Relaxed structures from a DFT study of interstitial O near the interface of amorphous Al2O3 on amorphous In3GaZn2O8

They can include metastable forms and reference structures, such as a clean host or a free molecule. Learned potentials proposed many of the starting structures, and made any amorphous part.

A periodic cell (Al52Ga10In30O159Zn20, charge -1, net moment 1 μB), relaxed in HSE06:
271
Lattice="11 0 0 0 11 0 0 0 26.1985" pbc="T T T"
O 7.708 9.665 0.181
O 0.316 10.038 0.152
In 8.17 3.521 0.411
In 2.791 3.855 0.629
Zn 3.579 0.344 0.75
O 5.652 7.547 0.739
O 6.058 3.05 1.027
Ga 5.927 5.709 1.091
In 3.508 7.537 1.107
O 1.323 7.753 1.139
In 9.442 9.002 1.057
Zn 7.542 0.438 1.163
O 9.538 4.829 1.235
O 4.128 5.399 1.227
Zn 10.862 2.109 1.515
In 0.265 5.978 1.486
O 8.933 2 1.662
O 3.275 9.684 1.744
O 3.295 2.053 1.859
Zn 1.328 9.713 1.964
O 1.967 4.836 2.34
O 5.998 0.16 2.417
O 9.538 7.408 2.367
O 0.827 0.587 2.577
O 8.866 10.401 2.596
In 5.351 2.123 2.716
O 0.865 3.122 2.778
Zn 8.618 5.645 2.764
O 6.712 5.781 2.762
O 3.853 7.253 3.18
Zn 3.813 5.095 3.309
Ga 2.192 1.698 3.417
Zn 8.905 2.666 3.525
In 4.189 9.475 3.615
Ga 10.303 10.97 3.589
O 0.214 9.334 3.706
O 0.504 6.468 3.776
O 7.162 1.996 3.98
O 4.729 3.562 4.068
O 9.433 4.421 4.13
O 3.476 0.417 4.222
Ga 10.162 7.713 4.156
O 6.053 8.938 4.244
In 7.185 10.698 4.197
Zn 2.281 7.087 4.346
In 0.648 4.397 4.443
O 10.038 1.43 4.614
In 6.375 6.899 4.568
O 2.621 5.308 5.032
O 8.503 7.174 4.999
O 1.849 2.535 5.077
O 2.91 8.709 5.271
Zn 1.142 9.456 5.449
In 6.263 2.96 5.563
O 8.781 10.187 5.591
O 6.825 5.027 5.71
O 6.289 0.494 6
Zn 4.275 0.566 5.988
O 10.777 8.109 5.997
In 8.923 4.955 6.12
In 3.068 3.89 6.343
O 5.197 6.992 6.33
O 0.063 4.817 6.425
In 9.123 1.075 6.479
Zn 1.181 1.539 6.612
O 4.528 2.439 6.626
O 8.069 2.954 6.769
In 8.81 8.401 6.827
O 1.145 10.622 6.935
Zn 0.333 6.57 7.104
In 3.877 8.284 7.139
Zn 5.83 5.491 7.348
O 10.581 1.995 7.536
O 4.279 10.329 7.61
O 9.266 6.426 7.668
O 2.122 2.783 7.871
O 1.76 7.749 7.919
O 7.166 8.777 8.02
In 6.402 10.774 7.993
O 4.154 4.717 8.143
Ga 0.902 9.441 8.28
O 8.332 0.562 8.393
In 4.024 2.512 8.736
In 7.768 2.767 8.864
O 10.154 9.181 8.887
O 5.95 1.703 8.961
O 6.8 4.806 8.952
In 0.345 3.013 9.131
O 4.364 8.042 9.246
Zn 8.6 5.594 9.284
O 9.417 3.842 9.743
Zn 2.252 7.496 9.848
In 6.539 8.162 9.906
O 1.813 9.641 9.885
In 3.943 10.096 9.866
O 3.281 1.051 10.025
In 4.802 5.197 10.087
In 9.28 0.066 10.154
O 6.05 10.187 10.222
O 10.862 1.319 10.386
Ga 10.12 8.061 10.406
O 1.753 3.774 10.45
O 8.474 7.197 10.451
Zn 1.519 0.448 10.685
O 4.594 3.251 10.75
O 0.496 6.92 10.69
Zn 5.961 1.61 10.949
O 7.975 1.662 10.9
O 3.182 6.312 11.08
O 5.986 6.509 11.16
Ga 2.953 2.814 11.585
O 9.808 9.525 11.572
In 9.22 2.95 11.895
In 1.38 5.33 11.895
O 3.718 9.524 12.034
Zn 7.84 6.401 12.188
O 2.096 1.347 12.333
In 4.462 7.477 12.305
O 10.804 4.011 12.504
O 5.347 1.21 12.716
O 7.964 4.544 12.677
O 6.213 8.537 12.743
Zn 5.513 10.324 12.79
O 2.883 4.134 12.871
O 10.032 1.414 13.346
Ga 9.906 8.969 13.339
O 8.683 7.577 13.548
Ga 0.852 1.453 13.633
In 2.451 9.436 13.663
O 0.609 8.382 13.769
O 3.391 7.514 14.019
O 0.869 5.672 14.055
Ga 5.91 2.011 14.235
Al 10.953 4.213 14.23
O 5.669 3.858 14.284
Al 7.493 4.192 14.332
Zn 3.837 4.447 14.405
O 7.711 2.404 14.496
In 7.119 8.526 14.612
O 1.353 10.949 14.571
O 6.36 10.472 14.698
O 0.952 2.88 14.781
O 9.413 9.934 14.857
Al 0.739 7.096 14.984
In 9.166 1.085 15.24
O 9.473 4.455 15.19
O 7.281 5.67 15.401
O 3.078 9.379 15.723
O 4.046 5.768 15.918
O 10.203 7.259 15.898
Al 3.637 7.628 15.858
O 5.623 7.67 15.95
O 5.261 1.568 15.963
Al 8.957 5.99 16.01
O 1.923 6.892 16.238
Al 6.167 0.067 16.322
O 3.022 3.533 16.299
Al 9.764 8.966 16.335
Al 1.841 10.526 16.265
Al 5.756 5.849 16.418
Al 1.238 2.649 16.553
O 8.076 8.451 16.634
O 10.4 2.07 16.719
Al 2.374 5.199 16.706
O 7.852 0.406 16.802
O 2.078 1.142 16.873
O 0.301 9.727 16.924
Al 4.546 2.873 16.972
O 0.656 4.348 17.022
Al 9.781 3.634 17.333
O 5.728 4.188 17.255
O 5.506 9.841 17.397
Al 6.53 8.266 17.497
O 8.89 5.214 17.604
O 8.047 2.927 17.801
O 3.854 7.751 17.863
O 6.603 6.414 17.982
Al 7.26 4.482 18.139
O 2.599 10.264 18.202
Al 7.924 1.276 18.333
Al 4.085 9.406 18.329
O 4.193 2.048 18.463
O 2.541 5.316 18.457
Al 2.533 1.143 18.705
O 1.432 2.609 18.748
Al 0.843 9.642 18.657
Al 2.693 6.978 18.944
O 6.466 0.662 19.129
Al 1.087 4.401 19.08
O 1.321 8.026 19.15
O 10.213 3.535 19.15
O 6.803 8.558 19.242
O 10.149 9.126 19.233
O 9.336 0.927 19.34
O 0.038 5.797 19.436
O 0.805 0.25 19.506
Al 10.888 1.892 19.498
Al 7.2 6.834 19.709
O 7.488 4.786 19.89
Al 9.427 5.081 19.917
Al 10.655 7.476 19.9
Al 5.071 1.596 19.965
O 8.915 6.854 20.025
O 4.509 9.396 20.114
Al 9.475 10.393 20.219
Al 6.361 10.031 20.262
O 3.312 0.931 20.4
O 3.412 6.809 20.541
O 1.817 4.34 20.905
O 5.919 6.431 20.891
O 5.903 2.884 20.969
O 7.965 10.256 21.014
O 0.461 1.938 21.227
O 5.551 0.41 21.33
Al 4.806 7.81 21.276
Al 0.987 0.223 21.417
Al 6.12 4.684 21.369
Al 3.78 10.53 21.441
O 2.084 9.82 21.498
O 9.82 4.675 21.6
Al 2.923 5.527 21.642
O 0.145 7.461 21.608
O 10.437 10.44 21.66
O 6.152 8.842 21.907
Al 1.345 3.127 22.101
O 4.354 4.628 22.215
Al 6.529 1.695 22.283
Al 1.7 8.17 22.375
Al 0.076 5.779 22.501
O 8.174 2.358 22.649
O 3.62 8.233 22.594
Al 7.54 9.615 22.605
O 1.847 6.31 22.798
O 7.14 4.91 22.91
O 2.75 2.473 23.022
Al 8.813 4.195 22.99
O 3.95 10.934 23.224
O 0.571 4.05 23.346
Al 10.444 10.015 23.344
O 1.037 0.443 23.351
O 8.986 8.934 23.362
O 6.995 0.112 23.464
Al 4.172 3.421 23.502
O 5.577 2.363 23.646
O 9.724 5.931 23.693
O 0.737 8.839 23.826
Al 2.653 0.891 23.859
Al 8.589 1.588 24.211
O 4.974 6.42 24.233
Al 4.141 7.912 24.233
Al 6.576 5.878 24.327
Al 9.222 7.448 24.348
Al 5.393 10.831 24.269
O 9.827 0.332 24.445
O 9.309 3.415 24.598
O 5.385 9.139 24.724
O 7.521 7.326 24.787
Al 0.057 3.769 25.001
Al 0.501 0.543 25.28
O 4.096 3.392 25.267
O 2.799 8.075 25.345
O 2.293 0.616 25.515
O 7.455 1.797 25.537
Al 5.654 2.377 25.586
Al 0.996 8.417 25.599
O 5.059 0.71 25.732
O 10.261 7.734 25.728
O 0.274 2.205 25.833
O 6.853 4.999 25.827
Al 6.592 8.468 25.816
O 1.057 4.792 26.01

A periodic cell (Al52Ga10In30O159Zn20, charge +2), relaxed in HSE06:
271
Lattice="11 0 0 0 11 0 0 0 26.1985" pbc="T T T"
O 0.389 10.089 0.245
In 8.297 3.547 0.272
O 7.545 9.42 0.261
In 2.679 3.648 0.644
O 5.566 7.137 0.629
Zn 3.599 0.243 0.711
In 10.907 6.187 0.678
Zn 6.876 0.174 0.761
O 9.159 5.288 0.997
O 1.322 7.647 1.046
O 5.974 3.155 1.121
Ga 5.795 5.251 1.073
In 3.509 7.429 1.15
In 9.377 9.188 1.158
O 3.87 5.206 1.375
Zn 0.112 2.413 1.525
O 9.248 2.422 1.683
O 3.375 1.937 1.79
O 3.248 9.589 1.77
Zn 1.327 9.808 2.024
O 5.868 0.075 2.415
O 1.382 3.516 2.55
O 0.903 0.81 2.553
O 8.874 10.641 2.574
O 6.651 5.621 2.724
O 9.41 7.701 2.654
In 5.322 2.077 2.753
Zn 8.584 5.868 2.759
O 0.599 6.237 3.203
Zn 3.93 5.035 3.34
O 4.121 7.131 3.251
Ga 2.342 1.748 3.393
Ga 10.364 0.246 3.485
Zn 8.766 2.816 3.469
O 1.266 7.163 3.572
In 4.291 9.585 3.57
O 0.204 9.576 3.686
O 7.109 2.002 3.92
O 9.456 4.548 4.028
O 4.628 3.467 4.141
In 7.24 10.738 4.125
O 3.648 0.533 4.188
O 6.109 8.971 4.235
In 0.542 4.1 4.442
Ga 9.623 8.411 4.37
In 6.287 6.894 4.454
O 9.938 1.591 4.605
O 2.519 5.206 4.865
O 1.774 2.454 5.029
Zn 3.203 6.97 4.995
O 8.311 7.204 5.156
O 3.06 8.862 5.277
Zn 1.197 9.351 5.381
O 8.878 9.965 5.388
In 6.292 2.951 5.586
O 6.74 5.054 5.665
O 10.751 8.064 5.866
O 6.496 0.517 6.01
Zn 4.389 0.568 5.987
In 8.874 5.09 6.045
O 4.871 6.919 6.184
In 3.08 3.833 6.265
O 0.028 4.865 6.279
In 9.097 1.097 6.453
O 4.56 2.419 6.622
Zn 1.208 1.45 6.663
O 8.09 3.021 6.732
O 1.127 10.556 6.862
Zn 0.358 6.577 7.037
In 8.808 8.371 7.06
Zn 5.752 5.492 7.295
In 3.961 8.433 7.261
O 10.587 2.018 7.475
O 4.337 10.442 7.613
O 9.338 6.405 7.684
O 2.131 2.767 7.797
O 1.795 7.757 7.836
O 4.117 4.72 8.086
O 7.047 8.719 8.061
In 6.427 10.795 8.055
Ga 0.907 9.426 8.245
O 8.399 0.455 8.317
In 4.02 2.524 8.724
In 7.76 2.844 8.835
O 10.149 9.086 8.792
O 5.986 1.748 8.921
O 6.778 4.865 8.886
In 0.339 3.014 9.109
Zn 8.59 5.609 9.292
O 4.357 8.134 9.303
O 9.413 3.858 9.696
Zn 2.253 7.509 9.821
O 1.801 9.647 9.845
O 3.252 1.081 10.012
In 3.941 10.149 9.976
In 4.803 5.194 10.07
In 6.553 8.232 10.075
In 9.258 0.094 10.17
O 6.069 10.276 10.22
O 10.858 1.315 10.32
O 1.787 3.758 10.384
O 8.477 7.212 10.438
Ga 10.137 8.047 10.39
O 0.512 6.908 10.626
Zn 1.488 0.441 10.683
O 4.604 3.247 10.709
O 7.979 1.684 10.827
Zn 5.98 1.631 10.942
O 3.193 6.318 11.036
O 5.98 6.488 11.162
O 9.823 9.534 11.515
Ga 2.958 2.788 11.561
In 1.402 5.316 11.844
In 9.204 2.945 11.893
O 3.705 9.537 12.053
Zn 7.858 6.371 12.175
O 2.073 1.334 12.314
In 4.454 7.465 12.309
O 10.824 3.995 12.415
O 7.918 4.511 12.594
O 6.223 8.574 12.627
O 5.333 1.238 12.697
O 2.896 4.123 12.828
Zn 5.484 10.351 12.844
O 10.009 1.407 13.305
Ga 9.896 8.991 13.31
O 8.665 7.602 13.485
Ga 0.828 1.449 13.618
O 0.594 8.381 13.726
In 2.428 9.44 13.677
O 0.872 5.674 13.987
O 3.39 7.52 14.011
Al 10.936 4.225 14.141
Ga 5.883 2.065 14.213
O 5.669 3.901 14.263
Al 7.521 4.212 14.291
Zn 3.826 4.47 14.378
O 7.696 2.41 14.453
In 7.092 8.484 14.573
O 1.322 10.955 14.572
O 0.908 2.894 14.749
O 6.316 10.414 14.681
O 9.406 9.948 14.825
Al 0.723 7.084 14.938
O 9.416 4.508 14.991
In 9.134 1.093 15.22
O 7.265 5.704 15.35
O 3.04 9.371 15.729
O 10.181 7.252 15.842
O 5.235 1.565 15.922
O 4.032 5.761 15.913
Al 8.957 5.959 15.945
Al 3.617 7.619 15.859
O 5.605 7.667 15.937
O 1.896 6.867 16.206
Al 6.13 0.053 16.286
O 2.99 3.524 16.283
Al 9.744 8.957 16.294
Al 1.801 10.522 16.269
Al 5.754 5.84 16.391
Al 1.2 2.647 16.51
O 8.057 8.472 16.603
O 10.364 2.076 16.705
Al 2.363 5.19 16.699
O 7.807 0.412 16.778
O 2.026 1.142 16.878
Al 4.529 2.87 16.945
O 0.268 9.709 16.93
O 0.625 4.315 17.072
O 5.73 4.176 17.229
Al 9.767 3.585 17.443
O 5.487 9.841 17.394
O 8.882 5.16 17.521
Al 6.525 8.268 17.477
O 8.032 2.894 17.856
O 3.833 7.749 17.853
O 6.616 6.402 17.967
Al 7.262 4.47 18.116
O 2.57 10.258 18.209
Al 7.9 1.233 18.333
Al 4.065 9.404 18.32
O 4.183 2.029 18.436
O 2.528 5.31 18.448
Al 2.522 1.134 18.691
Al 0.815 9.608 18.659
O 1.405 2.574 18.807
Al 2.692 6.966 18.941
Al 1.094 4.378 19.082
O 6.454 0.614 19.16
O 10.174 3.506 19.244
O 1.313 8 19.174
O 6.81 8.548 19.234
O 10.14 9.083 19.273
O 9.312 0.888 19.351
O 0.766 0.202 19.546
Al 10.87 1.853 19.529
O 0.029 5.747 19.525
Al 7.208 6.826 19.686
Al 5.05 1.553 19.93
O 7.496 4.758 19.884
Al 10.659 7.446 19.941
Al 9.423 5.058 20.038
O 8.912 6.825 20.076
O 4.514 9.38 20.119
Al 9.463 10.358 20.233
Al 6.361 10.01 20.254
O 3.337 0.891 20.385
O 3.428 6.793 20.533
O 5.893 2.856 20.928
O 1.872 4.305 20.873
O 5.926 6.412 20.872
O 7.953 10.22 21.045
O 0.432 1.901 21.268
Al 6.115 4.662 21.293
Al 4.808 7.785 21.263
Al 0.94 0.186 21.419
O 5.555 0.383 21.381
Al 3.78 10.491 21.452
Al 2.953 5.499 21.62
O 2.071 9.832 21.555
O 0.16 7.444 21.656
O 10.397 10.408 21.706
O 9.762 4.707 21.768
O 6.138 8.799 21.939
Al 1.416 3.079 22.036
Al 6.447 1.714 22.228
O 4.365 4.571 22.198
Al 1.718 8.149 22.382
Al 0.153 5.775 22.597
O 3.624 8.261 22.579
Al 7.55 9.516 22.597
O 8.138 2.149 22.702
O 7.155 4.775 22.824
O 1.928 6.308 22.799
Al 8.716 3.877 22.917
O 2.781 2.371 22.968
O 0.708 4.029 23.289
O 3.967 10.88 23.272
O 0.978 0.409 23.419
O 8.981 8.867 23.399
Al 10.454 9.964 23.377
Al 4.148 3.369 23.48
O 7.042 10.969 23.605
O 5.589 2.341 23.665
Al 2.63 0.823 23.837
O 0.758 8.821 23.881
O 10.19 6.057 24.042
O 5.003 6.403 24.107
Al 8.35 1.167 24.215
Al 6.545 5.718 24.22
Al 4.141 7.871 24.201
Al 5.385 10.732 24.312
Al 9.254 7.432 24.406
O 9.789 0.206 24.553
O 9.329 3.51 24.562
O 7.566 7.077 24.799
O 5.393 9.046 24.797
Al 0.077 3.747 24.865
Al 0.505 0.553 25.297
O 4.024 3.346 25.259
O 2.866 8.105 25.379
O 2.333 0.574 25.513
O 7.464 1.742 25.638
Al 5.681 2.535 25.579
O 6.602 4.594 25.584
Al 1.106 8.55 25.624
O 5.187 0.697 25.795
O 0.36 2.236 25.78
Al 6.54 8.152 25.805
O 10.171 7.923 25.856
O 1.03 4.697 26.033
